Simulation summary

We ran HSE06+SOC on electrons in Ba3MoO6 (R-3) and found that its thermopower at 600 K for a doping level of 1e+18 cm⁻³ is -705 μV/K, its thermopower at 600 K for a doping level of 1e+19 cm⁻³ is -507 μV/K, its thermopower at 600 K for a doping level of 1e+20 cm⁻³ is -310 μV/K and its thermopower at 600 K for a doping level of 1e+21 cm⁻³ is -124 μV/K.

We ran r²SCAN+U on CoSc2TiO6 (R3) (at 600 K) and found that its κ_L ∥ a (within one 100 nm grain) is 3.4 W/(m K), its lattice contribution to the thermal conductivity along b within one grain of size 100 nm is 3.4 W/(m K) and its intragranular κ_lat along the c axis (grain size 100 nm) is 3.2 W/(m K).

When NiCrF6 (R-3, #148) (for T = 300 K) is calculated with r²SCAN+U, the frequency at which the normalised accumulated lattice thermal conductivity for 100 nm crystallites reaches 50% is 81 1/cm and the frequency at which the normalised accumulated lattice thermal conductivity for 100 nm crystallites reaches 90% is 209 1/cm.

We ran r2SCAN on AuInCr4S8 (F-43m) and found that its ⟨ω_ph⟩ is 237 1/cm, its Debye temp. (from avg. phonon frequency) is 454 K, its maximum phonon gap width Δω_max is 6 1/cm, its zero-point energy correction is 44.0 meV/atom and its specific isochoric heat capacity c_v at T = 298 K is 0.398 J/g·K.